Crystal  Symmetry  Theory  E_f [eV/atom]
Sc2Se3  R-3c  r2SCAN  -1.9